Relaxed structures from a DFT study of interstitial Ti at the 30° Shockley partial in Ge (Fd-3m)

They can include metastable forms and reference structures, such as a clean host or a free molecule. Learned potentials proposed many of the starting structures, and made any amorphous part.

The defect in the dipole's cell (Ge576Ti, charge +1, net moment 3 μB), relaxed in r2SCAN:
577
Lattice="21.4749 -19.7064 0.976 20.3655 19.7064 -0.8394 0 0 16.0607" pbc="T T T"
Ge 12.515 9.42 -0.338
Ge 28.767 10.254 -0.282
Ge 17.224 6.145 -0.163
Ge 26.489 6.964 -0.192
Ge 26.467 9.414 -0.199
Ge 14.854 10.233 -0.216
Ge 14.881 12.702 -0.193
Ge 21.936 2.858 -0.054
Ge 17.278 3.687 -0.094
Ge 24.237 3.685 -0.084
Ge 24.184 6.139 -0.136
Ge 19.545 6.959 -0.134
Ge 19.525 9.417 -0.149
Ge 21.844 10.234 -0.145
Ge 21.852 12.692 -0.115
Ge 17.22 13.514 -0.125
Ge 24.167 13.513 -0.142
Ge 24.205 15.97 -0.076
Ge 17.282 15.975 -0.047
Ge 19.621 16.806 -0.023
Ge 19.743 -0.417 0.086
Ge 15.199 0.406 0.072
Ge 22.041 0.403 0.062
Ge 12.935 -0.428 0.154
Ge 12.97 -2.898 0.286
Ge 26.888 -2.869 0.265
Ge 29.327 -6.954 0.424
Ge 10.743 -6.294 0.456
Ge 31.662 -6.1 0.525
Ge 10.739 -3.889 0.458
Ge 31.663 -3.605 0.459
Ge 8.409 -7.021 0.585
Ge 6.141 -2.895 0.702
Ge 34.034 -2.851 0.868
Ge 6.203 -0.41 0.878
Ge 3.947 0.427 0.976
Ge 41.297 -0.428 1.109
Ge 39.012 0.413 1.168
Ge 4.236 2.885 1.202
Ge 34.252 -0.403 1.342
Ge 6.605 3.686 1.281
Ge 34.601 3.727 1.416
Ge 6.65 6.153 1.368
Ge 34.623 6.235 1.505
Ge 8.999 6.938 1.58
Ge 11.347 10.266 1.64
Ge 32.226 2.942 1.67
Ge 13.713 6.136 1.747
Ge 29.953 7.009 1.664
Ge 29.936 9.45 1.696
Ge 9.599 -0.651 1.794
Ge 11.435 2.81 1.753
Ge 13.755 3.67 1.832
Ge 27.698 3.704 1.842
Ge 27.66 6.158 1.806
Ge 16.041 6.958 1.828
Ge 16.029 9.422 1.807
Ge 25.31 10.228 1.819
Ge 25.312 12.678 1.845
Ge 18.456 2.862 1.938
Ge 25.407 2.862 1.923
Ge 20.768 3.681 1.942
Ge 20.711 6.137 1.883
Ge 23.023 6.956 1.872
Ge 23 9.41 1.859
Ge 18.358 10.236 1.855
Ge 18.375 12.697 1.886
Ge 20.701 13.517 1.903
Ge 30.077 -0.415 2.011
Ge 25.548 0.406 2.015
Ge 20.753 15.976 1.977
Ge 23.076 16.806 1.957
Ge 16.286 -0.418 2.134
Ge 23.248 -0.42 2.059
Ge 11.749 0.384 2.134
Ge 18.585 0.409 2.091
Ge 18.78 -16.822 2.187
Ge 21.099 -15.985 2.168
Ge 21.146 -13.527 2.245
Ge 21.067 -3.689 2.208
Ge 16.422 -2.873 2.225
Ge 23.38 -2.873 2.212
Ge 16.561 -12.681 2.301
Ge 23.471 -12.709 2.263
Ge 16.536 -10.231 2.324
Ge 23.484 -10.248 2.295
Ge 18.847 -9.414 2.29
Ge 25.813 -9.436 2.343
Ge 18.816 -6.96 2.278
Ge 25.797 -6.973 2.322
Ge 14.175 -6.161 2.345
Ge 21.129 -6.145 2.267
Ge 14.129 -3.707 2.292
Ge 28.078 -3.69 2.318
Ge 11.881 -9.444 2.432
Ge 28.125 -6.154 2.403
Ge 9.58 -3.008 2.433
Ge 30.4 -2.838 2.395
Ge 32.228 0.609 2.364
Ge 30.494 -10.282 2.51
Ge 11.879 -7.006 2.476
Ge 32.842 -6.954 2.57
Ge 7.253 -6.217 2.612
Ge 7.276 -3.778 2.656
Ge 35.191 -6.17 2.78
Ge 7.578 0.375 2.802
Ge 35.236 -3.703 2.863
Ge 37.605 -2.9 2.943
Ge 2.832 -0.428 2.977
Ge 0.548 0.416 3.037
Ge 37.896 -0.439 3.169
Ge 35.632 0.385 3.257
Ge 7.802 2.823 3.271
Ge 35.735 2.854 3.453
Ti 33.439 4.63 3.578
Ge 10.177 6.079 3.624
Ge 33.45 7.155 3.582
Ge 10.173 3.583 3.686
Ge 30.993 3.84 3.698
Ge 31.066 6.307 3.702
Ge 12.512 6.937 3.726
Ge 12.515 9.421 3.679
Ge 28.783 10.239 3.735
Ge 26.5 6.969 3.823
Ge 26.473 9.42 3.816
Ge 14.852 10.239 3.801
Ge 14.873 12.711 3.828
Ge 28.782 2.844 3.873
Ge 14.949 2.854 3.884
Ge 17.271 3.679 3.924
Ge 24.249 3.684 3.932
Ge 17.217 6.139 3.854
Ge 24.195 6.139 3.877
Ge 19.539 6.956 3.882
Ge 19.524 9.415 3.865
Ge 21.843 10.235 3.869
Ge 21.858 12.694 3.898
Ge 17.213 13.516 3.896
Ge 24.177 13.514 3.87
Ge 24.225 15.973 3.934
Ge 28.894 0.377 4
Ge 21.946 2.861 3.96
Ge 17.268 15.977 3.977
Ge 19.605 16.807 3.999
Ge 19.793 -0.412 4.088
Ge 26.621 -0.429 4.079
Ge 15.073 0.402 4.122
Ge 22.091 0.407 4.065
Ge 22.227 -16.819 4.169
Ge 17.65 -15.971 4.211
Ge 24.565 -15.988 4.194
Ge 17.596 -3.688 4.232
Ge 24.554 -3.702 4.245
Ge 19.899 -2.866 4.204
Ge 12.766 -0.454 4.232
Ge 17.685 -13.519 4.294
Ge 24.624 -13.527 4.274
Ge 20 -12.698 4.266
Ge 26.963 -12.717 4.341
Ge 19.998 -10.24 4.296
Ge 15.4 -9.404 4.349
Ge 22.318 -9.426 4.299
Ge 15.353 -6.955 4.342
Ge 22.292 -6.969 4.285
Ge 24.614 -6.159 4.313
Ge 17.659 -6.14 4.288
Ge 12.971 -2.901 4.309
Ge 26.868 -2.875 4.285
Ge 26.987 -10.247 4.365
Ge 13.067 -10.145 4.436
Ge 29.333 -6.953 4.438
Ge 29.326 -9.436 4.488
Ge 10.696 -6.169 4.486
Ge 31.672 -6.102 4.537
Ge 10.682 -3.706 4.492
Ge 31.683 -3.608 4.472
Ge 8.404 -7.019 4.602
Ge 6.184 -2.926 4.708
Ge 6.401 -0.459 4.824
Ge 34.073 -2.863 4.87
Ge 4.099 0.406 4.94
Ge 32.297 0.62 4.923
Ge 34.444 -0.424 5.245
Ge 41.228 -0.427 5.169
Ge 38.941 0.412 5.243
Ge 4.258 2.875 5.205
Ge 6.618 3.678 5.277
Ge 6.66 6.148 5.372
Ge 32.282 2.954 5.644
Ge 34.653 3.746 5.599
Ge 34.617 6.264 5.61
Ge 9.004 6.936 5.59
Ge 29.932 9.453 5.739
Ge 11.346 10.267 5.656
Ge 11.404 2.792 5.783
Ge 13.702 6.123 5.766
Ge 27.648 6.159 5.832
Ge 16.033 6.949 5.844
Ge 29.942 7.013 5.759
Ge 16.027 9.415 5.819
Ge 25.309 10.225 5.836
Ge 30.255 -0.381 5.935
Ge 18.461 2.863 5.95
Ge 13.737 3.652 5.852
Ge 27.682 3.707 5.892
Ge 20.713 6.137 5.895
Ge 23.025 6.955 5.884
Ge 22.999 9.409 5.872
Ge 18.357 10.231 5.869
Ge 18.38 12.692 5.897
Ge 25.306 12.674 5.866
Ge 20.706 13.515 5.914
Ge 25.395 2.862 5.955
Ge 20.771 3.682 5.955
Ge 20.761 15.974 5.984
Ge 23.087 16.807 5.962
Ge 16.324 -0.419 6.099
Ge 23.218 -0.421 6.109
Ge 18.613 0.41 6.073
Ge 25.508 0.407 6.085
Ge 18.76 -16.82 6.206
Ge 21.085 -15.984 6.191
Ge 21.064 -3.689 6.227
Ge 16.427 -2.874 6.232
Ge 23.375 -2.874 6.232
Ge 21.141 -13.525 6.267
Ge 16.559 -12.669 6.318
Ge 23.467 -12.702 6.282
Ge 23.484 -10.241 6.311
Ge 18.849 -9.41 6.31
Ge 18.815 -6.957 6.3
Ge 25.805 -6.963 6.337
Ge 21.128 -6.145 6.287
Ge 14.135 -3.71 6.313
Ge 28.098 -3.668 6.33
Ge 11.574 0.357 6.257
Ge 16.538 -10.222 6.355
Ge 25.815 -9.428 6.361
Ge 11.882 -7.009 6.45
Ge 14.18 -6.163 6.357
Ge 28.138 -6.139 6.414
Ge 30.434 -2.815 6.399
Ge 30.495 -10.284 6.524
Ge 11.88 -9.445 6.473
Ge 32.837 -6.953 6.591
Ge 7.245 -6.223 6.634
Ge 9.547 -2.998 6.583
Ge 7.253 -3.786 6.704
Ge 35.182 -6.162 6.806
Ge 35.224 -3.692 6.9
Ge 2.901 -0.425 6.933
Ge 7.391 0.413 6.926
Ge 37.586 -2.894 6.971
Ge 0.615 0.416 7.005
Ge 37.748 -0.425 7.237
Ge 9.528 -0.646 7.258
Ge 7.766 2.845 7.304
Ge 35.439 0.423 7.357
Ge 35.712 2.88 7.564
Ge 10.168 6.083 7.643
Ge 33.417 7.034 7.61
Ge 10.155 3.59 7.708
Ge 31.136 3.714 7.703
Ge 31.132 6.172 7.713
Ge 12.506 6.937 7.742
Ge 12.515 9.42 7.692
Ge 26.485 6.964 7.846
Ge 26.466 9.413 7.834
Ge 14.854 10.233 7.814
Ge 28.765 10.254 7.754
Ge 14.881 12.703 7.837
Ge 14.964 2.854 7.896
Ge 28.856 2.887 7.883
Ge 17.278 3.687 7.936
Ge 17.224 6.144 7.867
Ge 24.181 6.139 7.896
Ge 19.545 6.959 7.896
Ge 19.525 9.417 7.881
Ge 21.844 10.234 7.885
Ge 21.852 12.692 7.915
Ge 17.221 13.514 7.905
Ge 24.167 13.513 7.888
Ge 29.064 0.44 7.955
Ge 21.934 2.858 7.979
Ge 24.234 3.685 7.954
Ge 17.282 15.975 7.984
Ge 24.205 15.97 7.954
Ge 19.622 16.806 8.007
Ge 19.743 -0.416 8.117
Ge 26.757 -0.416 8.062
Ge 15.199 0.406 8.103
Ge 22.041 0.404 8.094
Ge 22.239 -16.819 8.176
Ge 17.651 -15.971 8.244
Ge 24.577 -15.99 8.197
Ge 19.888 -2.87 8.222
Ge 12.935 -0.428 8.184
Ge 17.676 -13.513 8.318
Ge 24.631 -13.529 8.282
Ge 19.995 -12.698 8.285
Ge 20.002 -10.239 8.313
Ge 22.321 -9.422 8.316
Ge 22.3 -6.964 8.3
Ge 17.643 -6.145 8.306
Ge 24.623 -6.15 8.327
Ge 17.586 -3.69 8.25
Ge 24.565 -3.69 8.258
Ge 12.97 -2.898 8.318
Ge 26.888 -2.868 8.298
Ge 26.97 -12.725 8.35
Ge 26.989 -10.253 8.379
Ge 15.365 -9.42 8.371
Ge 15.336 -6.97 8.362
Ge 13.052 -10.229 8.464
Ge 29.326 -9.437 8.502
Ge 29.328 -6.952 8.455
Ge 10.742 -6.293 8.498
Ge 10.739 -3.888 8.492
Ge 31.665 -3.602 8.496
Ge 8.408 -7.021 8.615
Ge 31.663 -6.097 8.557
Ge 6.141 -2.896 8.732
Ge 34.037 -2.843 8.907
Ge 6.203 -0.41 8.908
Ge 3.947 0.427 9.006
Ge 41.297 -0.428 9.139
Ge 39.013 0.415 9.2
Ge 4.236 2.885 9.232
Ge 6.604 3.686 9.311
Ge 34.257 -0.395 9.381
Ge 6.651 6.153 9.398
Ge 34.548 3.782 9.552
Ge 34.589 6.219 9.581
Ge 8.999 6.938 9.61
Ge 32.249 2.993 9.748
Ge 29.948 7.018 9.714
Ge 29.94 9.456 9.729
Ge 11.348 10.266 9.67
Ge 9.599 -0.651 9.824
Ge 11.435 2.81 9.783
Ge 13.713 6.135 9.777
Ge 27.659 6.155 9.839
Ge 16.03 9.421 9.836
Ge 13.755 3.67 9.862
Ge 27.699 3.702 9.896
Ge 20.71 6.137 9.915
Ge 16.041 6.958 9.858
Ge 23.022 6.956 9.905
Ge 22.999 9.41 9.89
Ge 18.358 10.236 9.885
Ge 25.31 10.228 9.852
Ge 18.376 12.697 9.916
Ge 25.312 12.678 9.876
Ge 20.701 13.517 9.933
Ge 30.086 -0.4 10.049
Ge 25.547 0.408 10.05
Ge 18.455 2.862 9.969
Ge 25.409 2.863 9.959
Ge 20.766 3.681 9.975
Ge 20.754 15.975 10.007
Ge 23.076 16.805 9.987
Ge 23.248 -0.419 10.091
Ge 18.585 0.409 10.122
Ge 18.781 -16.819 10.226
Ge 21.1 -15.985 10.203
Ge 21.067 -3.69 10.239
Ge 23.379 -2.873 10.244
Ge 16.286 -0.418 10.165
Ge 11.749 0.384 10.164
Ge 21.148 -13.526 10.279
Ge 16.531 -12.68 10.339
Ge 23.473 -12.708 10.294
Ge 23.485 -10.247 10.326
Ge 18.842 -9.415 10.323
Ge 18.815 -6.962 10.31
Ge 21.128 -6.145 10.298
Ge 14.129 -3.707 10.323
Ge 28.082 -3.685 10.35
Ge 16.422 -2.873 10.256
Ge 16.53 -10.231 10.365
Ge 25.813 -9.434 10.374
Ge 25.799 -6.97 10.353
Ge 14.173 -6.16 10.379
Ge 28.127 -6.15 10.434
Ge 30.402 -2.827 10.427
Ge 32.235 0.636 10.384
Ge 30.494 -10.282 10.54
Ge 11.89 -9.447 10.497
Ge 11.88 -7.01 10.515
Ge 9.58 -3.006 10.466
Ge 32.843 -6.955 10.6
Ge 7.253 -6.217 10.643
Ge 7.276 -3.778 10.686
Ge 35.192 -6.171 10.81
Ge 7.577 0.375 10.832
Ge 35.239 -3.704 10.895
Ge 37.608 -2.9 10.974
Ge 2.833 -0.428 11.007
Ge 0.549 0.415 11.067
Ge 37.896 -0.44 11.2
Ge 35.639 0.395 11.298
Ge 7.803 2.823 11.301
Ge 35.705 2.881 11.481
Ge 33.426 7.022 11.602
Ge 10.174 3.582 11.716
Ge 31.088 3.886 11.717
Ge 10.178 6.079 11.654
Ge 31.092 6.292 11.725
Ge 12.516 9.42 11.709
Ge 12.512 6.936 11.756
Ge 26.474 9.42 11.847
Ge 14.853 10.237 11.831
Ge 28.784 10.24 11.767
Ge 14.948 2.854 11.915
Ge 28.862 2.887 11.896
Ge 17.217 6.139 11.884
Ge 24.195 6.139 11.909
Ge 19.539 6.956 11.913
Ge 26.5 6.969 11.855
Ge 19.523 9.415 11.895
Ge 21.843 10.235 11.9
Ge 14.874 12.708 11.858
Ge 21.859 12.694 11.928
Ge 17.214 13.515 11.927
Ge 24.177 13.514 11.901
Ge 28.9 0.416 12.028
Ge 21.946 2.861 11.991
Ge 17.27 3.679 11.954
Ge 24.247 3.684 11.964
Ge 17.269 15.976 12.008
Ge 24.225 15.973 11.964
Ge 19.606 16.806 12.03
Ge 19.792 -0.414 12.119
Ge 26.636 -0.418 12.109
Ge 22.09 0.407 12.096
Ge 22.229 -16.82 12.201
Ge 24.567 -15.988 12.225
Ge 19.896 -2.869 12.235
Ge 15.073 0.403 12.152
Ge 17.64 -15.977 12.252
Ge 17.679 -13.521 12.323
Ge 24.627 -13.527 12.304
Ge 19.994 -12.7 12.294
Ge 19.998 -10.242 12.326
Ge 22.318 -9.426 12.329
Ge 22.294 -6.968 12.315
Ge 24.615 -6.156 12.344
Ge 17.653 -6.146 12.318
Ge 17.594 -3.693 12.263
Ge 24.558 -3.698 12.275
Ge 12.971 -2.901 12.34
Ge 26.872 -2.867 12.315
Ge 12.766 -0.454 12.263
Ge 26.965 -12.716 12.371
Ge 26.988 -10.247 12.396
Ge 15.368 -9.417 12.381
Ge 15.347 -6.967 12.373
Ge 13.068 -10.255 12.465
Ge 29.327 -9.436 12.518
Ge 29.334 -6.953 12.468
Ge 10.697 -6.166 12.518
Ge 10.682 -3.705 12.524
Ge 31.684 -3.608 12.501
Ge 8.405 -7.019 12.634
Ge 31.672 -6.101 12.567
Ge 6.184 -2.926 12.739
Ge 34.073 -2.867 12.9
Ge 6.402 -0.46 12.854
Ge 4.1 0.406 12.97
Ge 32.309 0.627 12.95
Ge 41.23 -0.429 13.2
Ge 4.261 2.875 13.235
Ge 34.446 -0.435 13.274
Ge 38.944 0.411 13.272
Ge 6.62 3.678 13.307
Ge 6.66 6.147 13.402
Ge 34.576 3.786 13.492
Ge 32.289 2.982 13.613
Ge 34.598 6.221 13.575
Ge 9.005 6.936 13.62
Ge 11.347 10.267 13.686
Ge 11.404 2.793 13.814
Ge 13.701 6.123 13.797
Ge 29.948 7.02 13.768
Ge 16.027 9.415 13.85
Ge 29.942 9.457 13.769
Ge 13.737 3.652 13.883
Ge 27.696 3.704 13.897
Ge 20.713 6.137 13.926
Ge 27.657 6.157 13.859
Ge 16.033 6.949 13.875
Ge 23.025 6.955 13.914
Ge 22.998 9.409 13.903
Ge 18.357 10.231 13.9
Ge 25.308 10.225 13.865
Ge 18.38 12.692 13.928
Ge 25.306 12.674 13.897
Ge 20.706 13.515 13.944
Ge 30.262 -0.374 13.952
Ge 18.46 2.863 13.981
Ge 25.406 2.864 13.98
Ge 20.77 3.682 13.985
Ge 20.762 15.974 14.015
Ge 23.087 16.807 13.993
Ge 16.324 -0.42 14.129
Ge 23.221 -0.42 14.139
Ge 18.613 0.41 14.103
Ge 25.51 0.409 14.112
Ge 18.765 -16.821 14.238
Ge 21.089 -15.984 14.222
Ge 21.144 -13.525 14.292
Ge 16.538 -12.678 14.343
Ge 23.469 -12.702 14.31
Ge 23.485 -10.241 14.341
Ge 18.843 -9.415 14.338
Ge 18.813 -6.961 14.329
Ge 21.125 -6.146 14.316
Ge 14.135 -3.711 14.343
Ge 21.064 -3.691 14.257
Ge 16.426 -2.875 14.262
Ge 23.375 -2.874 14.261
Ge 11.574 0.358 14.287
Ge 16.532 -10.229 14.375
Ge 25.816 -9.428 14.39
Ge 25.806 -6.962 14.366
Ge 14.179 -6.164 14.385
Ge 28.138 -6.138 14.444
Ge 28.099 -3.667 14.357
Ge 30.433 -2.81 14.425
Ge 11.894 -9.457 14.474
Ge 11.886 -7.021 14.474
Ge 30.495 -10.284 14.554
Ge 32.837 -6.954 14.62
Ge 9.546 -2.995 14.613
Ge 7.245 -6.222 14.665
Ge 7.253 -3.786 14.735
Ge 35.183 -6.167 14.835
Ge 35.225 -3.698 14.926
Ge 37.586 -2.895 15.001
Ge 2.901 -0.426 14.964
Ge 0.616 0.415 15.036
Ge 7.391 0.413 14.957
Ge 9.528 -0.644 15.288
Ge 37.748 -0.427 15.266
Ge 7.766 2.845 15.335
Ge 35.438 0.42 15.38
Ge 35.696 2.885 15.439
Ge 33.427 7.015 15.6
Ge 10.155 3.59 15.738
Ge 31.147 3.707 15.69
Ge 10.168 6.083 15.674
Ge 31.138 6.166 15.725
Ge 12.506 6.937 15.773
Ge 14.964 2.854 15.926
Ge 28.864 2.886 15.895
Ge 29.068 0.439 15.974
Ge 26.76 -0.416 16.088
Ge 22.243 -16.819 16.206
Ge 24.579 -15.991 16.227
Ge 17.643 -15.974 16.271
Ge 17.68 -13.517 16.331
Ge 24.631 -13.53 16.312
Ge 19.997 -12.699 16.308
Ge 20.002 -10.24 16.34
Ge 22.321 -9.423 16.345
Ge 22.3 -6.964 16.329
Ge 17.642 -6.146 16.335
Ge 17.585 -3.691 16.28
Ge 24.565 -3.691 16.287
Ge 19.888 -2.871 16.251
Ge 26.97 -12.725 16.38
Ge 26.989 -10.254 16.408
Ge 15.366 -9.423 16.393
Ge 15.336 -6.973 16.389
Ge 24.623 -6.15 16.357
Ge 13.056 -10.243 16.472
Ge 29.325 -9.438 16.532
